Relaxed structures from a DFT study of these cases:
- interstitial F in HfB2 (P6/mmm)
- a neutral B vacancy in HfB2 (P6/mmm)
- F trapped at a vacancy of B in HfB2 (P6/mmm)
- a neutral Hf vacancy in HfB2 (P6/mmm)
- F trapped at a vacancy of Hf in HfB2 (P6/mmm)
- F migration by the interstitial mechanism in HfB2 (P6/mmm)

They can include metastable forms, forms that only their symmetry keeps from distorting, and reference structures, such as a clean host or a free molecule. Many lattices were held, and may come from another functional. Learned potentials proposed many of the starting structures, and made any amorphous part.

A supercell (128 B, 1 F and 64 Hf atoms), relaxed in r2SCAN:
193
Lattice="-6.2663 -10.8536 0 -12.5327 0 0 0 0 -13.9056" pbc="T T T"
F -6.263 -9.043 -13.903
B -14.095 -9.948 -12.16
B -10.969 -9.948 -12.16
B -12.533 -9.046 -12.157
B -15.651 -7.227 -12.152
B -12.532 -7.233 -12.156
B -9.413 -7.228 -12.152
B -14.092 -6.327 -12.155
B -10.973 -6.327 -12.154
B -14.096 -4.523 -12.156
B -10.968 -4.524 -12.156
B -7.836 -4.521 -12.159
B -4.696 -4.52 -12.16
B -12.533 -3.627 -12.154
B -9.399 -3.618 -12.157
B -6.267 -3.619 -12.165
B -3.135 -3.618 -12.157
B -12.532 -1.825 -12.152
B -9.399 -1.813 -12.159
B -6.266 -1.809 -12.165
B -3.133 -1.813 -12.16
B -7.834 -0.905 -12.165
B -4.7 -0.905 -12.165
B -17.221 -9.955 -12.106
B -7.844 -9.956 -12.108
B -15.654 -9.046 -12.146
B -9.413 -9.046 -12.147
B -6.266 -7.223 -12.106
B -7.839 -6.321 -12.146
B -4.695 -6.321 -12.146
B -10.96 -0.915 -12.146
B -1.574 -0.915 -12.147
B -6.266 -9.045 -11.883
Hf -17.222 -8.134 -10.394
Hf -14.09 -8.14 -10.42
Hf -10.975 -8.14 -10.42
Hf -7.844 -8.134 -10.393
Hf -12.533 -5.427 -10.421
Hf -9.405 -5.422 -10.421
Hf -6.266 -5.421 -10.417
Hf -3.128 -5.419 -10.42
Hf -10.964 -2.721 -10.421
Hf -7.832 -2.713 -10.425
Hf -4.701 -2.714 -10.425
Hf -1.57 -2.722 -10.42
Hf -12.533 -0.013 -10.393
Hf -9.394 -0.003 -10.417
Hf -6.267 -0.001 -10.425
Hf -3.138 -0.003 -10.417
B -17.23 -9.95 -8.681
B -14.096 -9.95 -8.686
B -10.968 -9.95 -8.686
B -7.834 -9.95 -8.682
B -15.661 -9.046 -8.681
B -12.533 -9.047 -8.686
B -9.406 -9.046 -8.682
B -6.267 -9.046 -8.665
B -15.662 -7.234 -8.683
B -12.532 -7.234 -8.685
B -9.403 -7.234 -8.682
B -6.266 -7.234 -8.681
B -14.098 -6.331 -8.686
B -10.968 -6.33 -8.685
B -7.835 -6.326 -8.682
B -4.699 -6.326 -8.681
B -14.097 -4.523 -8.685
B -10.967 -4.523 -8.684
B -7.833 -4.52 -8.685
B -4.699 -4.519 -8.686
B -12.533 -3.621 -8.685
B -9.398 -3.617 -8.686
B -6.267 -3.615 -8.686
B -3.135 -3.617 -8.686
B -12.533 -1.813 -8.682
B -9.397 -1.811 -8.686
B -6.266 -1.809 -8.687
B -3.135 -1.811 -8.686
B -10.963 -0.91 -8.682
B -7.83 -0.907 -8.686
B -4.703 -0.907 -8.687
B -1.571 -0.91 -8.682
Hf -17.228 -8.138 -6.953
Hf -14.097 -8.141 -6.953
Hf -10.968 -8.141 -6.953
Hf -7.838 -8.137 -6.953
Hf -12.533 -5.427 -6.953
Hf -9.4 -5.425 -6.953
Hf -6.267 -5.424 -6.953
Hf -3.132 -5.425 -6.953
Hf -10.964 -2.715 -6.953
Hf -7.833 -2.714 -6.953
Hf -4.701 -2.713 -6.953
Hf -1.568 -2.715 -6.953
Hf -12.532 -0.006 -6.953
Hf -9.397 -0.002 -6.953
Hf -6.267 -0.001 -6.953
Hf -3.135 -0.002 -6.953
B -17.23 -9.95 -5.225
B -14.096 -9.95 -5.219
B -10.968 -9.95 -5.22
B -7.834 -9.95 -5.224
B -15.661 -9.046 -5.225
B -12.533 -9.047 -5.22
B -9.406 -9.046 -5.224
B -6.267 -9.046 -5.241
B -15.662 -7.234 -5.223
B -12.532 -7.234 -5.221
B -9.403 -7.234 -5.224
B -6.266 -7.234 -5.225
B -14.098 -6.331 -5.22
B -10.968 -6.33 -5.221
B -7.835 -6.326 -5.224
B -4.699 -6.326 -5.225
B -14.097 -4.523 -5.221
B -10.967 -4.523 -5.222
B -7.833 -4.52 -5.22
B -4.699 -4.519 -5.219
B -12.533 -3.621 -5.221
B -9.398 -3.617 -5.22
B -6.267 -3.615 -5.22
B -3.135 -3.617 -5.22
B -12.533 -1.813 -5.224
B -9.397 -1.811 -5.22
B -6.266 -1.809 -5.219
B -3.135 -1.811 -5.22
B -10.963 -0.91 -5.224
B -7.83 -0.907 -5.22
B -4.703 -0.907 -5.219
B -1.571 -0.91 -5.224
Hf -17.222 -8.134 -3.512
Hf -14.09 -8.14 -3.486
Hf -10.975 -8.14 -3.486
Hf -7.844 -8.134 -3.513
Hf -12.533 -5.427 -3.484
Hf -9.405 -5.422 -3.485
Hf -6.266 -5.421 -3.489
Hf -3.128 -5.419 -3.486
Hf -10.964 -2.721 -3.485
Hf -7.832 -2.713 -3.481
Hf -4.701 -2.714 -3.481
Hf -1.57 -2.722 -3.486
Hf -12.533 -0.013 -3.513
Hf -9.394 -0.003 -3.489
Hf -6.267 -0.001 -3.481
Hf -3.138 -0.003 -3.489
B -6.266 -9.045 -2.022
B -17.221 -9.955 -1.799
B -7.843 -9.955 -1.797
B -15.654 -9.046 -1.76
B -9.413 -9.046 -1.759
B -15.651 -7.227 -1.754
B -9.413 -7.228 -1.754
B -6.266 -7.224 -1.799
B -14.092 -6.327 -1.751
B -10.973 -6.327 -1.752
B -7.839 -6.321 -1.76
B -4.695 -6.321 -1.76
B -12.533 -3.627 -1.752
B -12.532 -1.825 -1.754
B -10.96 -0.916 -1.76
B -1.574 -0.915 -1.759
B -14.095 -9.948 -1.746
B -10.969 -9.948 -1.746
B -12.533 -9.046 -1.749
B -12.532 -7.233 -1.75
B -14.096 -4.523 -1.75
B -10.968 -4.524 -1.75
B -7.836 -4.521 -1.747
B -4.696 -4.52 -1.746
B -9.399 -3.618 -1.749
B -6.267 -3.619 -1.741
B -3.135 -3.618 -1.749
B -9.399 -1.813 -1.747
B -6.266 -1.809 -1.741
B -3.133 -1.813 -1.746
B -7.834 -0.905 -1.741
B -4.7 -0.905 -1.741
Hf -15.68 -10.846 0
Hf -9.387 -10.846 0
Hf -17.079 -8.052 -0.001
Hf -14.073 -8.137 0
Hf -10.99 -8.138 0
Hf -7.985 -8.056 -0.001
Hf -15.65 -5.406 0
Hf -12.532 -5.427 0
Hf -9.414 -5.41 0
Hf -6.266 -5.443 0
Hf -14.109 -2.736 0
Hf -10.958 -2.735 0
Hf -7.83 -2.712 0
Hf -4.703 -2.713 0
Hf -12.535 -0.174 -0.001
Hf -6.268 -0.003 0

A supercell (127 B, 1 F and 64 Hf atoms), relaxed in r2SCAN:
192
Lattice="-6.2663 -10.8536 0 -12.5327 0 0 0 0 -13.9056" pbc="T T T"
Hf -18.715 -10.805 -13.901
Hf -9.485 -10.807 -13.901
Hf -14.101 -2.812 -13.9
B -7.833 -9.962 -12.181
B -17.22 -9.942 -12.151
B -14.099 -9.947 -12.163
B -10.978 -9.942 -12.15
B -15.66 -9.041 -12.161
B -12.54 -9.041 -12.16
B -9.408 -9.043 -12.169
B -6.26 -9.043 -12.168
B -15.663 -7.237 -12.163
B -12.534 -7.237 -12.162
B -9.401 -7.236 -12.168
B -6.265 -7.236 -12.168
B -14.1 -6.34 -12.16
B -10.967 -6.332 -12.164
B -7.834 -6.334 -12.169
B -4.701 -6.331 -12.164
B -10.967 -4.524 -12.168
B -7.833 -4.522 -12.17
B -4.699 -4.524 -12.168
B -12.536 -3.626 -12.168
B -9.402 -3.617 -12.169
B -6.266 -3.618 -12.169
B -3.132 -3.626 -12.169
B -12.544 -1.803 -12.181
B -9.399 -1.808 -12.168
B -6.267 -1.808 -12.168
B -3.123 -1.803 -12.182
B -10.961 -0.899 -12.168
B -7.833 -0.905 -12.164
B -4.706 -0.899 -12.169
B -14.098 -4.537 -12.15
B -1.568 -0.905 -12.051
Hf -18.796 -10.852 -10.413
Hf -9.403 -10.852 -10.412
Hf -14.1 -8.141 -10.424
Hf -10.967 -8.14 -10.425
Hf -7.833 -8.141 -10.428
Hf -4.699 -8.139 -10.425
Hf -12.533 -5.428 -10.425
Hf -9.4 -5.427 -10.431
Hf -6.266 -5.428 -10.432
Hf -3.135 -5.429 -10.425
Hf -14.099 -2.718 -10.412
Hf -10.967 -2.714 -10.428
Hf -7.833 -2.713 -10.432
Hf -4.7 -2.714 -10.429
Hf -9.398 0 -10.425
Hf -6.268 -0.001 -10.425
B -17.232 -9.949 -8.685
B -14.099 -9.949 -8.687
B -10.966 -9.949 -8.685
B -7.833 -9.95 -8.688
B -15.667 -9.045 -8.687
B -12.534 -9.045 -8.687
B -9.401 -9.044 -8.685
B -6.266 -9.044 -8.685
B -15.665 -7.236 -8.687
B -12.533 -7.236 -8.688
B -9.399 -7.236 -8.692
B -6.266 -7.236 -8.693
B -14.1 -6.332 -8.687
B -10.967 -6.332 -8.688
B -7.834 -6.333 -8.693
B -4.7 -6.332 -8.688
B -14.099 -4.523 -8.685
B -10.966 -4.522 -8.692
B -7.833 -4.522 -8.696
B -4.699 -4.523 -8.692
B -12.533 -3.619 -8.685
B -9.401 -3.618 -8.693
B -6.266 -3.618 -8.692
B -3.135 -3.62 -8.685
B -12.533 -1.809 -8.688
B -9.399 -1.809 -8.693
B -6.266 -1.809 -8.692
B -3.133 -1.809 -8.689
B -10.965 -0.905 -8.685
B -7.834 -0.905 -8.688
B -4.702 -0.905 -8.685
B -1.568 -0.905 -8.676
Hf -15.667 -10.852 -6.951
Hf -12.532 -10.852 -6.951
Hf -17.232 -8.142 -6.951
Hf -10.967 -8.142 -6.952
Hf -7.833 -8.139 -6.958
Hf -15.664 -5.427 -6.951
Hf -12.534 -5.427 -6.952
Hf -9.4 -5.427 -6.96
Hf -6.267 -5.427 -6.958
Hf -10.965 -2.715 -6.958
Hf -7.834 -2.714 -6.958
Hf -4.702 -2.715 -6.957
Hf -14.099 -8.14 -6.947
Hf -1.567 -2.712 -6.945
Hf -3.132 -0.001 -6.945
Hf -0.001 0 -6.944
B -17.238 -9.953 -5.205
B -10.961 -9.952 -5.205
B -14.099 -9.949 -5.216
B -7.833 -9.944 -5.212
B -15.668 -9.046 -5.214
B -12.533 -9.045 -5.214
B -9.396 -9.046 -5.207
B -6.271 -9.046 -5.207
B -15.666 -7.236 -5.216
B -12.533 -7.236 -5.217
B -9.403 -7.233 -5.227
B -6.263 -7.233 -5.227
B -14.1 -6.331 -5.214
B -10.968 -6.332 -5.219
B -7.834 -6.328 -5.221
B -4.7 -6.332 -5.219
B -14.099 -4.516 -5.205
B -10.966 -4.527 -5.227
B -7.833 -4.522 -5.229
B -4.7 -4.527 -5.226
B -12.532 -3.615 -5.207
B -9.398 -3.621 -5.221
B -6.27 -3.62 -5.222
B -3.135 -3.615 -5.207
B -12.528 -1.811 -5.212
B -9.396 -1.807 -5.227
B -6.27 -1.807 -5.226
B -3.137 -1.811 -5.211
B -10.969 -0.908 -5.207
B -7.834 -0.904 -5.219
B -4.699 -0.908 -5.207
B -1.567 -0.905 -5.172
Hf -14.1 -8.141 -3.478
Hf -10.965 -8.138 -3.479
Hf -7.833 -8.101 -3.494
Hf -4.702 -8.139 -3.478
Hf -12.53 -5.427 -3.479
Hf -9.399 -5.426 -3.485
Hf -6.268 -5.426 -3.483
Hf -3.136 -5.427 -3.478
Hf -10.932 -2.733 -3.494
Hf -7.833 -2.715 -3.483
Hf -4.734 -2.733 -3.494
Hf -9.399 -0.002 -3.478
Hf -6.268 -0.002 -3.478
Hf -1.566 -2.708 -3.445
Hf -3.128 -0.003 -3.445
Hf -0.007 -0.004 -3.444
B -7.834 -9.764 -1.864
B -12.373 -1.903 -1.864
B -3.295 -1.902 -1.86
B -9.397 -9.016 -1.752
B -6.272 -9.017 -1.751
B -12.506 -3.63 -1.752
B -3.161 -3.629 -1.751
B -10.945 -0.924 -1.751
B -4.723 -0.923 -1.752
B -17.224 -9.944 -1.741
B -14.099 -9.948 -1.746
B -10.975 -9.944 -1.739
B -15.664 -9.043 -1.743
B -12.535 -9.044 -1.744
B -15.665 -7.236 -1.746
B -12.532 -7.236 -1.746
B -9.415 -7.214 -1.746
B -6.252 -7.215 -1.746
B -14.1 -6.334 -1.744
B -10.961 -6.328 -1.745
B -7.834 -6.323 -1.741
B -4.707 -6.328 -1.745
B -14.099 -4.533 -1.739
B -10.955 -4.546 -1.746
B -7.833 -4.523 -1.743
B -4.711 -4.547 -1.745
B -9.393 -3.623 -1.741
B -6.275 -3.623 -1.74
B -9.374 -1.807 -1.746
B -6.293 -1.806 -1.745
B -7.834 -0.912 -1.745
F -1.565 -0.906 -0.633
Hf -14.1 -8.141 -0.001
Hf -10.971 -8.134 -0.004
Hf -7.833 -8.144 -0.017
Hf -4.695 -8.133 -0.004
Hf -12.529 -5.434 -0.003
Hf -9.399 -5.427 -0.001
Hf -6.268 -5.427 -0.002
Hf -3.138 -5.435 -0.004
Hf -10.969 -2.712 -0.016
Hf -7.834 -2.715 -0.002
Hf -4.698 -2.712 -0.016
Hf -9.391 0.001 -0.004
Hf -6.275 0 -0.004

A supercell (128 B, 1 F and 63 Hf atoms), relaxed in r2SCAN:
192
Lattice="-6.2663 -10.8536 0 -12.5327 0 0 0 0 -13.9056" pbc="T T T"
B -17.262 -9.966 -12.17
B -14.111 -9.952 -12.17
B -10.954 -9.949 -12.172
B -15.686 -9.056 -12.162
B -6.281 -9.072 -12.173
B -12.535 -9.045 -12.17
B -15.675 -7.244 -12.17
B -12.533 -7.236 -12.171
B -9.396 -7.237 -12.162
B -6.269 -7.247 -12.157
B -14.101 -6.333 -12.17
B -10.965 -6.33 -12.167
B -7.831 -6.336 -12.165
B -4.703 -6.339 -12.17
B -14.093 -4.511 -12.172
B -10.966 -4.518 -12.162
B -7.831 -4.521 -12.167
B -4.694 -4.519 -12.171
B -9.403 -3.613 -12.165
B -6.262 -3.615 -12.173
B -3.118 -3.609 -12.166
B -9.411 -1.805 -12.157
B -6.26 -1.805 -12.171
B -10.997 -0.903 -12.173
B -7.842 -0.903 -12.17
B -4.684 -0.895 -12.166
B -7.839 -9.921 -12.066
B -9.389 -9.04 -12.144
B -12.524 -3.611 -12.144
B -12.512 -1.828 -12.066
B -3.103 -1.791 -12.149
B -1.57 -0.906 -11.955
Hf -12.538 -10.853 -10.435
Hf -9.412 -10.847 -10.396
Hf -14.101 -8.141 -10.428
Hf -10.973 -8.134 -10.423
Hf -7.835 -8.132 -10.411
Hf -4.702 -8.141 -10.429
Hf -12.531 -5.436 -10.423
Hf -9.397 -5.425 -10.429
Hf -6.263 -5.421 -10.427
Hf -3.135 -5.431 -10.435
Hf -14.1 -2.727 -10.396
Hf -10.96 -2.718 -10.411
Hf -7.827 -2.713 -10.427
Hf -4.701 -2.714 -10.425
Hf -9.402 0 -10.429
Hf 0 0 -10.399
B -17.23 -9.947 -8.685
B -14.101 -9.948 -8.691
B -10.972 -9.947 -8.685
B -7.835 -9.947 -8.68
B -15.667 -9.045 -8.693
B -12.536 -9.045 -8.69
B -9.403 -9.039 -8.684
B -6.267 -9.041 -8.687
B -15.666 -7.237 -8.691
B -12.535 -7.237 -8.691
B -9.402 -7.231 -8.685
B -6.265 -7.231 -8.687
B -14.102 -6.333 -8.69
B -10.965 -6.33 -8.687
B -7.832 -6.326 -8.687
B -4.701 -6.331 -8.691
B -14.1 -4.528 -8.685
B -10.963 -4.526 -8.685
B -7.831 -4.521 -8.687
B -4.699 -4.524 -8.689
B -12.53 -3.624 -8.684
B -9.395 -3.619 -8.687
B -6.267 -3.618 -8.692
B -3.137 -3.624 -8.684
B -12.532 -1.811 -8.68
B -9.395 -1.809 -8.687
B -6.268 -1.807 -8.689
B -3.136 -1.81 -8.687
B -10.964 -0.906 -8.687
B -7.834 -0.905 -8.691
B -4.708 -0.904 -8.684
B -1.569 -0.905 -8.671
Hf -18.796 -10.852 -6.953
Hf -9.407 -10.851 -6.953
Hf -14.1 -8.14 -6.953
Hf -10.971 -8.136 -6.953
Hf -7.834 -8.137 -6.953
Hf -4.698 -8.137 -6.953
Hf -12.532 -5.433 -6.953
Hf -9.398 -5.425 -6.953
Hf -6.264 -5.424 -6.953
Hf -3.135 -5.43 -6.953
Hf -14.101 -2.721 -6.953
Hf -10.964 -2.715 -6.953
Hf -7.83 -2.712 -6.953
Hf -4.702 -2.714 -6.953
Hf -9.397 0 -6.953
Hf -6.27 0 -6.953
B -17.23 -9.947 -5.221
B -14.101 -9.948 -5.215
B -10.972 -9.947 -5.22
B -7.835 -9.947 -5.226
B -15.667 -9.045 -5.213
B -12.536 -9.045 -5.215
B -9.403 -9.039 -5.222
B -6.267 -9.041 -5.218
B -15.666 -7.237 -5.214
B -12.535 -7.237 -5.214
B -9.402 -7.23 -5.22
B -6.264 -7.231 -5.219
B -14.102 -6.333 -5.215
B -10.965 -6.33 -5.218
B -7.832 -6.326 -5.218
B -4.701 -6.331 -5.215
B -14.1 -4.528 -5.22
B -10.963 -4.526 -5.22
B -7.831 -4.521 -5.218
B -4.699 -4.524 -5.216
B -12.53 -3.624 -5.222
B -9.395 -3.619 -5.218
B -6.267 -3.618 -5.213
B -3.137 -3.624 -5.221
B -12.532 -1.811 -5.226
B -9.395 -1.809 -5.219
B -6.268 -1.807 -5.216
B -3.136 -1.81 -5.218
B -10.964 -0.906 -5.218
B -7.834 -0.905 -5.215
B -4.707 -0.904 -5.221
B -1.569 -0.905 -5.234
Hf -12.538 -10.852 -3.471
Hf -9.412 -10.847 -3.51
Hf -14.101 -8.141 -3.477
Hf -10.973 -8.134 -3.483
Hf -7.835 -8.132 -3.495
Hf -4.702 -8.141 -3.477
Hf -12.531 -5.436 -3.483
Hf -9.397 -5.425 -3.477
Hf -6.263 -5.421 -3.478
Hf -3.135 -5.431 -3.471
Hf -14.1 -2.727 -3.51
Hf -10.96 -2.719 -3.495
Hf -7.827 -2.713 -3.478
Hf -4.701 -2.714 -3.48
Hf -9.402 0 -3.477
Hf 0 0 -3.506
B -1.57 -0.906 -1.951
B -7.84 -9.921 -1.84
B -9.39 -9.039 -1.762
B -12.523 -3.611 -1.762
B -12.511 -1.828 -1.84
B -3.103 -1.791 -1.756
B -17.262 -9.966 -1.736
B -14.111 -9.952 -1.736
B -10.954 -9.949 -1.733
B -15.686 -9.056 -1.744
B -6.281 -9.072 -1.733
B -12.535 -9.045 -1.736
B -15.675 -7.244 -1.736
B -12.533 -7.236 -1.735
B -9.396 -7.237 -1.743
B -6.27 -7.247 -1.749
B -14.101 -6.333 -1.736
B -10.966 -6.33 -1.739
B -7.831 -6.336 -1.741
B -4.703 -6.339 -1.735
B -14.093 -4.511 -1.733
B -10.966 -4.518 -1.743
B -7.831 -4.521 -1.738
B -4.694 -4.518 -1.735
B -9.403 -3.613 -1.741
B -6.262 -3.615 -1.732
B -3.118 -3.609 -1.74
B -9.411 -1.805 -1.749
B -6.26 -1.805 -1.735
B -10.997 -0.903 -1.733
B -7.842 -0.903 -1.735
B -4.684 -0.895 -1.74
Hf -12.534 -10.852 0
Hf -9.33 -10.836 0
Hf -7.819 -8.162 0
Hf -4.733 -8.179 0
Hf -14.108 -8.145 0
Hf -10.957 -8.143 0
Hf -15.665 -5.429 0
Hf -12.532 -5.417 0
Hf -9.399 -5.426 0
Hf -6.267 -5.435 0
Hf -14.05 -2.661 0
Hf -10.978 -2.69 0
Hf -7.84 -2.709 0
Hf -4.679 -2.701 0
F -0.95 -0.549 -0.003
Hf -9.45 -0.009 0
